Relaxed structures from a DFT study of Ni at the coincidence interface of Rh(111) with N-terminated WC-type TaN(0001)

They can include metastable forms and reference structures, such as a clean host or a free molecule. Learned potentials proposed many of the starting structures, and made any amorphous part.

A periodic cell (N52NiRh95Ta39, net moment 0.3 μB), relaxed in r2SCAN with the first 42 atoms held:
187
Lattice="10.7495 0 0 -5.3747 9.3093 0 -5.3747 3.1031 22.7178" pbc="T T T"
Ta 5.364 3.093 19.242
Ta -2.479 3.802 19.221
Ta 3.282 5.258 19.212
Ta -4.564 5.951 19.209
Ta -1.654 6.655 19.212
Ta 1.223 7.398 19.221
Ta -6.622 8.13 19.209
Ta -3.706 8.823 19.209
Ta -0.821 9.541 19.242
Ta -8.687 10.27 19.242
Ta -5.771 10.991 19.212
Ta -2.888 11.704 19.221
Ta 0.41 4.532 19.253
N -2.947 5.473 20.343
N 2.905 6.968 20.343
N -4.964 7.635 20.312
N -4.101 10.463 20.343
N -0.821 3.292 20.441
N 2.099 4.085 20.441
N -5.826 4.811 20.35
N -0.047 6.218 20.441
N -2.087 8.3 20.35
N 0.832 9.041 20.45
N -6.979 9.793 20.35
N -1.27 11.221 20.45
N -9.081 11.952 20.45
Rh 0.444 7.637 22.11
Rh -7.671 12.317 22.11
Rh -2.291 12.259 22.11
Rh 1.814 5.198 22.228
Rh -6.22 5.251 22.236
Rh -3.533 5.37 22.234
Rh -0.868 5.414 22.228
Rh -7.641 7.527 22.234
Rh -2.272 7.739 22.236
Rh -9.038 9.901 22.182
Rh -6.401 9.914 22.236
Rh -3.719 10.006 22.234
Rh -0.965 10.03 22.182
Rh -10.265 12.283 22.182
Rh -5.089 12.293 22.228
Rh -4.964 7.635 22.28
Rh 0.443 1.426 1.695
Rh 3.116 1.444 1.681
Rh 5.782 1.427 1.697
Rh 8.49 1.414 1.687
Rh -0.923 3.741 1.706
Rh 7.128 3.729 1.677
Rh 1.758 3.771 1.707
Rh 4.44 3.778 1.688
Rh -2.298 6.053 1.693
Rh 0.39 6.078 1.705
Rh 3.078 6.112 1.692
Rh 5.767 6.072 1.658
Rh -3.606 8.403 1.661
Rh -0.957 8.4 1.689
Rh 1.728 8.419 1.677
Rh 4.436 8.428 1.658
Rh -0.942 0.645 3.867
Rh 1.749 0.643 3.883
Rh 4.438 0.654 3.878
Rh 7.12 0.65 3.869
Rh -2.288 2.974 3.88
Rh 0.408 2.972 3.889
Rh 3.1 2.977 3.887
Rh 5.784 2.976 3.87
Rh -3.631 5.307 3.875
Rh -0.944 5.307 3.888
Rh 1.754 5.313 3.887
Rh 4.445 5.306 3.867
Rh -4.97 7.632 3.861
Rh -2.284 7.639 3.869
Rh 0.406 7.64 3.879
Rh 3.098 7.638 3.877
Rh -0.94 2.205 6.069
Rh 1.755 2.201 6.08
Rh 4.436 2.196 6.096
Rh 7.118 2.204 6.094
Rh -2.289 4.522 6.075
Rh 0.406 4.53 6.069
Rh 3.089 4.526 6.066
Rh 5.767 4.524 6.076
Rh -3.632 6.848 6.058
Rh -0.936 6.855 6.069
Rh 1.745 6.867 6.079
Rh 4.423 6.862 6.061
Rh -4.97 9.183 6.065
Rh -2.275 9.178 6.08
Rh 0.409 9.186 6.094
Rh 3.088 9.194 6.077
Rh -2.27 6.119 8.249
Rh 5.776 6.084 8.243
Rh -3.634 8.411 8.243
Rh 0.363 1.417 8.251
Rh 3.078 1.409 8.288
Rh 5.779 1.426 8.27
Rh 8.439 1.441 8.279
Rh 1.736 3.716 8.264
Rh 4.432 3.725 8.28
Rh -0.97 3.785 8.261
Rh 7.112 3.775 8.282
Rh 0.449 6.097 8.261
Rh 3.112 6.06 8.266
Rh -0.908 8.424 8.284
Rh 1.777 8.403 8.296
Rh 4.417 8.396 8.258
Rh 0.272 2.975 10.417
Rh 1.812 5.202 10.419
Rh 4.49 5.254 10.424
Rh -3.58 5.39 10.433
Rh -0.869 5.429 10.421
Rh -5.004 7.629 10.386
Rh -2.27 7.71 10.423
Rh -6.403 9.92 10.418
Rh -3.731 9.96 10.438
Rh 3.012 2.911 10.548
Rh 5.813 2.979 10.488
Rh -2.307 3.081 10.547
Ni 3.125 7.493 10.474
Rh 0.554 7.604 10.543
Rh 1.737 9.937 10.481
Rh -0.956 9.99 10.492
N 4.123 1.915 12.196
N 7.043 2.629 12.197
N -0.823 3.279 12.221
N 2.112 4.084 12.215
N -0.054 6.229 12.216
N 0.823 9.057 12.188
N 4.941 4.82 12.3
N -2.946 5.479 12.312
N 2.923 6.986 12.263
N -4.966 7.633 12.347
N -2.099 8.309 12.301
N -6.981 9.777 12.299
N -4.105 10.462 12.316
Ta 2.493 2.399 13.431
Ta 5.369 3.098 13.412
Ta -2.475 3.799 13.431
Ta 0.412 4.534 13.393
Ta 3.281 5.267 13.424
Ta -1.651 6.656 13.44
Ta 1.229 7.401 13.414
Ta -6.625 8.132 13.446
Ta -3.704 8.826 13.45
Ta -0.822 9.543 13.411
Ta 2.064 10.268 13.41
Ta -5.77 10.992 13.443
Ta -4.56 5.95 13.451
N -3.723 2.616 14.903
N -0.819 3.339 14.912
N 2.062 4.067 14.909
N 4.953 4.763 14.924
N -2.895 5.466 14.932
N -0.006 6.196 14.909
N 2.875 6.932 14.918
N -4.961 7.636 14.941
N -2.058 8.353 14.926
N 0.819 9.071 14.898
N -7.037 9.794 14.927
N -4.116 10.512 14.933
N -1.234 11.221 14.902
Ta 2.484 2.39 16.326
Ta 5.373 3.098 16.326
Ta -2.481 3.81 16.327
Ta 0.412 4.534 16.324
Ta 3.299 5.253 16.322
Ta -4.552 5.958 16.328
Ta -1.654 6.673 16.326
Ta 1.232 7.399 16.321
Ta -6.621 8.12 16.325
Ta -3.715 8.831 16.328
Ta -0.826 9.547 16.326
Ta 2.063 10.263 16.326
Ta -5.784 10.982 16.327
N -0.819 3.339 17.74
N 2.061 4.065 17.739
N 4.951 4.764 17.728
N -2.899 5.467 17.722
N -0.007 6.195 17.739
N 2.875 6.932 17.719
N -4.964 7.635 17.715
N -2.058 8.349 17.728
N 0.818 9.07 17.75
N -7.034 9.794 17.728
N -4.117 10.508 17.722
N -3.723 2.615 17.751
N -1.236 11.22 17.75

A periodic cell (N52NiRh95Ta39), relaxed in r2SCAN with the first 42 atoms held:
187
Lattice="10.7495 0 0 -5.3747 9.3093 0 -5.3747 3.1031 22.7178" pbc="T T T"
Ta 5.364 3.093 19.242
Ta -2.479 3.802 19.221
Ta 3.282 5.258 19.212
Ta -4.564 5.951 19.209
Ta -1.654 6.655 19.212
Ta 1.223 7.398 19.221
Ta -6.622 8.13 19.209
Ta -3.706 8.823 19.209
Ta -0.821 9.541 19.242
Ta -8.687 10.27 19.242
Ta -5.771 10.991 19.212
Ta -2.888 11.704 19.221
Ta 0.41 4.532 19.253
N -2.947 5.473 20.343
N 2.905 6.968 20.343
N -4.964 7.635 20.312
N -4.101 10.463 20.343
N -0.821 3.292 20.441
N 2.099 4.085 20.441
N -5.826 4.811 20.35
N -0.047 6.218 20.441
N -2.087 8.3 20.35
N 0.832 9.041 20.45
N -6.979 9.793 20.35
N -1.27 11.221 20.45
N -9.081 11.952 20.45
Rh 0.444 7.637 22.11
Rh -7.671 12.317 22.11
Rh -2.291 12.259 22.11
Rh 1.814 5.198 22.228
Rh -6.22 5.251 22.236
Rh -3.533 5.37 22.234
Rh -0.868 5.414 22.228
Rh -7.641 7.527 22.234
Rh -2.272 7.739 22.236
Rh -9.038 9.901 22.182
Rh -6.401 9.914 22.236
Rh -3.719 10.006 22.234
Rh -0.965 10.03 22.182
Rh -10.265 12.283 22.182
Rh -5.089 12.293 22.228
Rh -4.964 7.635 22.28
Rh 0.444 1.426 1.693
Rh 3.118 1.443 1.679
Rh 5.784 1.428 1.702
Rh 8.49 1.415 1.689
Rh -0.922 3.742 1.707
Rh 7.13 3.73 1.679
Rh 1.759 3.773 1.707
Rh 4.443 3.778 1.689
Rh -2.296 6.054 1.693
Rh 0.392 6.079 1.706
Rh 3.081 6.113 1.693
Rh 5.769 6.072 1.658
Rh -3.604 8.402 1.658
Rh -0.955 8.4 1.689
Rh 1.73 8.421 1.68
Rh 4.438 8.429 1.658
Rh -0.938 0.646 3.867
Rh 1.754 0.646 3.875
Rh 4.439 0.656 3.88
Rh 7.125 0.65 3.88
Rh -2.285 2.975 3.881
Rh 0.412 2.973 3.888
Rh 3.104 2.977 3.881
Rh 5.787 2.98 3.88
Rh -3.628 5.31 3.876
Rh -0.942 5.309 3.888
Rh 1.758 5.313 3.888
Rh 4.448 5.308 3.867
Rh -4.965 7.635 3.863
Rh -2.281 7.641 3.868
Rh 0.409 7.643 3.881
Rh 3.103 7.639 3.875
Rh -0.934 2.207 6.069
Rh 1.761 2.202 6.077
Rh 4.439 2.2 6.1
Rh 7.123 2.207 6.1
Rh -2.287 4.525 6.078
Rh 0.408 4.531 6.068
Rh 3.093 4.532 6.069
Rh 5.772 4.529 6.078
Rh -3.628 6.851 6.062
Rh -0.934 6.856 6.069
Rh 1.749 6.868 6.076
Rh 4.435 6.868 6.062
Rh -4.957 9.186 6.062
Rh -2.271 9.18 6.078
Rh 0.412 9.189 6.099
Rh 3.098 9.197 6.077
Rh 0.37 1.416 8.251
Rh 3.079 1.407 8.288
Rh 5.783 1.429 8.275
Rh 8.444 1.445 8.281
Rh 1.741 3.714 8.26
Rh 4.438 3.727 8.281
Rh -0.967 3.787 8.26
Rh 7.115 3.781 8.288
Rh -2.272 6.123 8.251
Rh 0.45 6.096 8.259
Rh 3.125 6.059 8.25
Rh 5.783 6.098 8.261
Rh -3.636 8.404 8.26
Rh -0.909 8.426 8.281
Rh 1.778 8.409 8.286
Rh 4.451 8.404 8.26
Rh 0.275 2.977 10.417
Rh 1.82 5.195 10.415
Rh 4.495 5.264 10.418
Rh -3.587 5.407 10.439
Rh -0.874 5.425 10.417
Rh 3.163 7.554 10.439
Rh -2.271 7.707 10.418
Rh -6.378 9.935 10.418
Rh -3.73 9.944 10.439
Rh 3.01 2.904 10.545
Rh 5.819 2.986 10.492
Rh -2.305 3.092 10.545
Ni -4.968 7.636 10.456
Rh 0.516 7.599 10.543
Rh 1.737 9.926 10.492
Rh -0.961 9.992 10.492
N 4.12 1.913 12.196
N 7.037 2.627 12.196
N -0.824 3.282 12.221
N 2.11 4.089 12.221
N -0.056 6.226 12.221
N 0.822 9.055 12.196
N 4.932 4.814 12.296
N -2.943 5.478 12.311
N 2.906 6.963 12.311
N -4.964 7.635 12.296
N -2.095 8.307 12.296
N -6.981 9.785 12.296
N -4.107 10.465 12.311
Ta 2.491 2.397 13.431
Ta 5.368 3.097 13.412
Ta -2.479 3.798 13.43
Ta 0.41 4.532 13.395
Ta 3.282 5.258 13.441
Ta -4.565 5.954 13.434
Ta -1.654 6.657 13.44
Ta 1.219 7.402 13.43
Ta -6.62 8.13 13.434
Ta -3.708 8.822 13.434
Ta -0.826 9.543 13.412
Ta 2.063 10.265 13.412
Ta -5.772 10.991 13.441
N -3.724 2.614 14.902
N -0.821 3.339 14.912
N 2.059 4.063 14.912
N 4.953 4.764 14.923
N -2.899 5.466 14.929
N -0.008 6.196 14.912
N 2.873 6.931 14.929
N -4.965 7.635 14.925
N -2.062 8.351 14.923
N 0.816 9.072 14.902
N -7.036 9.791 14.923
N -4.119 10.509 14.929
N -1.237 11.22 14.902
Ta 2.483 2.388 16.326
Ta 5.372 3.098 16.326
Ta -2.483 3.809 16.326
Ta 0.41 4.532 16.326
Ta 3.298 5.252 16.326
Ta -4.554 5.957 16.323
Ta -1.657 6.673 16.326
Ta 1.231 7.399 16.326
Ta -6.623 8.118 16.323
Ta -3.717 8.83 16.323
Ta -0.829 9.546 16.326
Ta 2.062 10.262 16.326
Ta -5.785 10.981 16.326
N -0.82 3.338 17.74
N 2.06 4.064 17.74
N 4.952 4.764 17.727
N -2.901 5.466 17.721
N -0.009 6.194 17.74
N 2.875 6.932 17.721
N -4.964 7.635 17.712
N -2.061 8.348 17.727
N -7.034 9.792 17.727
N -4.118 10.507 17.721
N -3.724 2.615 17.751
N 0.817 9.071 17.75
N -1.237 11.22 17.75

A periodic cell (N52NiRh95Ta39, net moment 2.1 μB), relaxed in r2SCAN with the first 42 atoms held:
187
Lattice="10.7495 0 0 -5.3747 9.3093 0 -5.3747 3.1031 22.7178" pbc="T T T"
Ta 5.364 3.093 19.242
Ta -2.479 3.802 19.221
Ta 3.282 5.258 19.212
Ta -4.564 5.951 19.209
Ta -1.654 6.655 19.212
Ta 1.223 7.398 19.221
Ta -6.622 8.13 19.209
Ta -3.706 8.823 19.209
Ta -0.821 9.541 19.242
Ta -8.687 10.27 19.242
Ta -5.771 10.991 19.212
Ta -2.888 11.704 19.221
Ta 0.41 4.532 19.253
N -2.947 5.473 20.343
N 2.905 6.968 20.343
N -4.964 7.635 20.312
N -4.101 10.463 20.343
N -0.821 3.292 20.441
N 2.099 4.085 20.441
N -5.826 4.811 20.35
N -0.047 6.218 20.441
N -2.087 8.3 20.35
N 0.832 9.041 20.45
N -6.979 9.793 20.35
N -1.27 11.221 20.45
N -9.081 11.952 20.45
Rh 0.444 7.637 22.11
Rh -7.671 12.317 22.11
Rh -2.291 12.259 22.11
Rh 1.814 5.198 22.228
Rh -6.22 5.251 22.236
Rh -3.533 5.37 22.234
Rh -0.868 5.414 22.228
Rh -7.641 7.527 22.234
Rh -2.272 7.739 22.236
Rh -9.038 9.901 22.182
Rh -6.401 9.914 22.236
Rh -3.719 10.006 22.234
Rh -0.965 10.03 22.182
Rh -10.265 12.283 22.182
Rh -5.089 12.293 22.228
Rh -4.964 7.635 22.28
Rh 0.444 1.422 1.691
Rh 3.117 1.44 1.677
Rh 5.784 1.426 1.693
Rh 8.491 1.411 1.685
Rh -0.918 3.738 1.709
Rh 7.128 3.726 1.682
Rh 1.759 3.77 1.705
Rh 4.441 3.776 1.685
Rh -2.296 6.053 1.697
Rh 0.392 6.075 1.705
Rh 3.08 6.109 1.692
Rh 5.768 6.069 1.656
Rh -3.604 8.399 1.657
Rh -0.955 8.396 1.686
Rh 1.729 8.417 1.676
Rh 4.438 8.425 1.657
Rh -0.939 0.641 3.866
Rh 1.756 0.642 3.873
Rh 7.121 0.646 3.869
Rh 4.439 0.653 3.868
Rh -2.285 2.969 3.877
Rh 0.414 2.966 3.889
Rh 3.103 2.968 3.88
Rh 5.784 2.97 3.871
Rh -3.629 5.303 3.873
Rh -0.941 5.303 3.885
Rh 1.758 5.306 3.888
Rh 4.447 5.299 3.867
Rh -4.966 7.629 3.858
Rh -2.281 7.639 3.869
Rh 0.408 7.638 3.879
Rh 3.1 7.633 3.873
Rh -0.935 2.201 6.064
Rh 1.767 2.188 6.088
Rh 4.43 2.185 6.104
Rh 7.118 2.198 6.09
Rh -2.287 4.515 6.074
Rh 0.407 4.52 6.065
Rh 3.089 4.515 6.069
Rh 5.771 4.513 6.071
Rh -3.624 6.842 6.053
Rh -0.938 6.851 6.063
Rh 1.745 6.859 6.073
Rh 4.432 6.856 6.054
Rh -4.956 9.182 6.055
Rh -2.272 9.183 6.083
Rh 0.405 9.184 6.092
Rh 3.093 9.192 6.072
Rh 0.377 1.413 8.243
Rh 3.117 6.04 8.245
Rh -2.267 6.117 8.242
Rh 5.785 6.073 8.237
Rh -3.621 8.416 8.235
Rh 4.435 8.398 8.236
Ni 3.084 1.403 8.286
Rh 5.773 1.418 8.267
Rh 8.437 1.434 8.277
Rh 1.75 3.691 8.26
Rh 4.43 3.704 8.278
Rh -0.965 3.772 8.255
Rh 7.113 3.765 8.28
Rh 0.448 6.083 8.256
Rh -0.916 8.428 8.274
Rh 1.768 8.398 8.282
Rh 0.284 2.957 10.405
Rh 1.817 5.173 10.419
Rh 4.495 5.249 10.421
Rh -3.572 5.379 10.427
Rh -0.874 5.399 10.402
Rh 3.13 7.539 10.424
Rh -4.973 7.628 10.382
Rh -2.264 7.708 10.416
Rh -6.388 9.923 10.42
Rh -3.711 9.963 10.417
Rh -0.972 9.989 10.439
Rh 3.039 2.897 10.529
Rh 5.816 2.967 10.486
Rh -2.301 3.07 10.547
Rh 1.723 9.91 10.493
Rh 0.498 7.581 10.555
N 4.115 1.922 12.182
N 7.04 2.631 12.195
N -0.826 3.284 12.218
N 2.107 4.102 12.22
N -0.054 6.24 12.215
N 0.829 9.056 12.199
N 4.934 4.821 12.302
N -2.95 5.482 12.31
N 2.912 6.975 12.314
N -4.962 7.638 12.347
N -2.099 8.313 12.295
N -6.974 9.782 12.304
N -4.098 10.469 12.305
Ta 2.491 2.406 13.424
Ta 5.366 3.099 13.409
Ta -2.478 3.802 13.429
Ta 0.407 4.537 13.391
Ta 3.281 5.264 13.442
Ta -1.655 6.66 13.439
Ta 1.219 7.405 13.43
Ta -3.703 8.832 13.446
Ta -0.823 9.55 13.405
Ta 2.065 10.271 13.413
Ta -5.768 10.996 13.439
Ta -4.564 5.953 13.451
Ta -6.623 8.135 13.454
N -3.724 2.617 14.902
N -0.82 3.342 14.912
N 2.059 4.067 14.911
N 4.953 4.764 14.927
N -2.898 5.469 14.931
N -0.009 6.199 14.911
N 2.873 6.934 14.933
N -4.964 7.639 14.942
N -2.059 8.356 14.923
N 0.815 9.076 14.902
N -7.037 9.796 14.928
N -4.118 10.514 14.929
N -1.236 11.223 14.898
Ta 2.483 2.391 16.324
Ta 5.372 3.099 16.326
Ta -2.482 3.812 16.326
Ta 0.41 4.535 16.325
Ta 3.297 5.254 16.327
Ta -4.553 5.959 16.328
Ta -1.656 6.675 16.326
Ta 1.23 7.401 16.326
Ta -6.623 8.121 16.329
Ta -3.716 8.833 16.327
Ta -0.828 9.549 16.325
Ta 2.061 10.265 16.327
Ta -5.785 10.984 16.326
N -0.82 3.34 17.74
N 2.059 4.065 17.74
N 4.951 4.764 17.728
N -2.899 5.468 17.722
N -0.008 6.195 17.74
N 2.874 6.933 17.722
N -4.963 7.637 17.715
N -2.059 8.35 17.728
N -7.034 9.795 17.729
N -4.117 10.509 17.721
N -1.237 11.221 17.75
N -3.724 2.616 17.751
N 0.817 9.072 17.75

A slab (N52NiRh95Ta39, net moment 6.5 μB), relaxed in r2SCAN with the first 42 atoms held:
187
Lattice="10.7495 0 0 -5.3747 9.3093 0 0 0 33.78" pbc="T T F"
Ta 4.554 0.231 13.391
Ta 7.436 0.96 13.391
Ta -0.397 1.681 13.361
Ta 2.486 2.393 13.37
Ta 5.363 3.092 13.391
Ta 8.27 3.801 13.37
Ta 0.41 4.53 13.402
Ta 3.281 5.257 13.361
Ta 6.184 5.95 13.358
Ta -1.655 6.654 13.361
Ta 1.222 7.397 13.37
Ta 4.126 8.129 13.358
Ta -3.707 8.822 13.358
N 9.144 0.483 14.499
N 1.273 1.152 14.492
N 4.922 4.809 14.499
N -2.947 5.472 14.492
N 2.904 6.967 14.492
N 5.784 7.633 14.461
N -2.088 8.299 14.499
N 4.104 1.91 14.599
N 7.043 2.641 14.599
N -0.821 3.291 14.59
N 2.099 4.084 14.59
N -0.048 6.216 14.59
N 0.832 9.04 14.599
Rh 7.085 0.591 16.331
Rh 4.41 0.719 16.331
Rh 3.083 2.949 16.259
Rh 5.859 2.972 16.331
Rh 8.452 3.007 16.259
Rh 0.443 7.636 16.259
Rh 9.723 0.604 16.385
Rh 1.655 0.696 16.383
Rh 0.285 2.982 16.377
Rh 1.813 5.197 16.377
Rh 4.528 5.25 16.385
Rh -0.869 5.412 16.377
Rh 7.215 5.369 16.383
Rh 3.107 7.526 16.383
Rh 5.784 7.633 16.429
Rh -2.273 7.738 16.385
N 9.09 0.481 6.506
N 1.235 1.196 6.505
N 4.129 1.912 6.512
N 7.023 2.629 6.512
N -0.832 3.346 6.51
N 2.061 4.061 6.511
N 4.956 4.776 6.506
N -2.9 5.493 6.505
N -0.004 6.209 6.51
N 2.889 6.926 6.505
N 5.783 7.641 6.499
N -2.072 8.358 6.506
N 0.822 9.074 6.512
Ta 4.545 0.235 7.522
Ta 7.437 0.954 7.522
Ta -0.419 1.67 7.517
Ta 2.474 2.383 7.52
Ta 5.368 3.099 7.522
Ta 8.264 3.819 7.52
Ta 0.408 4.532 7.526
Ta 3.301 5.247 7.517
Ta 6.196 5.965 7.511
Ta -1.657 6.68 7.517
Ta 1.237 7.396 7.52
Ta 4.13 8.114 7.511
Ta -3.725 8.829 7.511
N 9.09 0.477 9.094
N 1.241 1.191 9.093
N 4.134 1.904 9.101
N 7.023 2.618 9.101
N -0.828 3.338 9.1
N 2.061 4.053 9.1
N 4.954 4.764 9.094
N -2.897 5.48 9.093
N -0.003 6.197 9.1
N 2.886 6.918 9.093
N 5.785 7.633 9.087
N -2.065 8.348 9.094
N 0.822 9.067 9.101
Ta 4.545 0.234 10.485
Ta 7.437 0.95 10.485
Ta -0.413 1.668 10.476
Ta 2.48 2.384 10.48
Ta 5.371 3.097 10.485
Ta 8.266 3.811 10.48
Ta 0.41 4.53 10.49
Ta 3.3 5.248 10.476
Ta 6.196 5.959 10.469
Ta -1.657 6.674 10.476
Ta 1.233 7.396 10.48
Ta 4.128 8.114 10.468
Ta -3.721 8.827 10.468
N 9.09 0.48 11.883
N 1.254 1.194 11.875
N 4.136 1.909 11.909
N 7.026 2.614 11.909
N -0.822 3.335 11.899
N 2.06 4.061 11.899
N 4.952 4.764 11.883
N -2.901 5.467 11.876
N -0.01 6.194 11.899
N 2.876 6.93 11.876
N 5.784 7.633 11.864
N -2.064 8.347 11.883
N 0.817 9.068 11.909
Rh 1.728 2.21 18.541
Rh 4.436 2.215 18.53
Rh 7.144 2.197 18.531
Rh -2.256 4.549 18.543
Rh 1.76 6.831 18.542
Rh 0.4 9.173 18.525
Rh -0.958 2.197 18.551
Rh 0.41 4.53 18.563
Rh 3.114 4.512 18.552
Rh 5.816 4.531 18.561
Rh 4.452 6.841 18.57
Rh -3.614 6.875 18.57
Rh -0.927 6.882 18.552
Rh -4.983 9.182 18.574
Rh -2.29 9.213 18.557
Rh 3.08 9.158 18.556
Rh 0.405 1.427 20.745
Rh 3.1 1.425 20.739
Rh 5.785 1.426 20.729
Rh 8.467 1.432 20.732
Rh 1.751 3.746 20.734
Rh 4.439 3.745 20.73
Rh -0.937 3.758 20.734
Rh 7.126 3.751 20.737
Rh -2.272 6.085 20.741
Rh 0.417 6.082 20.733
Rh 3.098 6.076 20.741
Rh -0.926 8.411 20.732
Rh 1.754 8.412 20.738
Rh 5.788 6.078 20.753
Rh -3.62 8.415 20.756
Rh 4.438 8.412 20.756
Rh 7.13 0.649 22.939
Rh 4.439 0.652 22.939
Rh 0.413 2.972 22.95
Rh 3.099 2.98 22.94
Rh 5.788 2.978 22.94
Rh 8.477 2.974 22.94
Rh -0.931 5.303 22.948
Rh 1.753 5.305 22.947
Rh 4.443 5.307 22.94
Rh 7.132 5.305 22.943
Rh -2.282 7.635 22.944
Rh 0.408 7.631 22.941
Rh 3.103 7.634 22.945
Rh 1.748 0.65 22.96
Rh 9.825 0.648 22.958
Rh 5.786 7.64 22.962
Rh -0.931 2.195 25.121
Rh 1.754 2.198 25.122
Rh 4.443 2.203 25.115
Rh 7.128 2.2 25.115
Rh -2.277 4.526 25.12
Rh 0.41 4.528 25.128
Rh 3.097 4.53 25.119
Rh 5.785 4.526 25.115
Rh -3.624 6.86 25.121
Rh -0.936 6.857 25.126
Rh 1.752 6.858 25.126
Rh 4.442 6.861 25.12
Ni -4.964 9.185 25.133
Rh -2.283 9.186 25.12
Rh 0.408 9.184 25.119
Rh 3.1 9.185 25.119
Rh 0.412 1.401 27.234
Rh -3.639 8.419 27.235
Rh 4.465 8.419 27.232
Rh 3.1 1.427 27.266
Rh 5.788 1.426 27.271
Rh 8.474 1.427 27.267
Rh -0.931 3.751 27.276
Rh 1.755 3.75 27.276
Rh 4.443 3.753 27.27
Rh 7.132 3.753 27.271
Rh -2.277 6.083 27.275
Rh 0.413 6.08 27.279
Rh 3.103 6.083 27.274
Rh 5.788 6.08 27.265
Rh -0.933 8.408 27.274
Rh 1.76 8.407 27.275
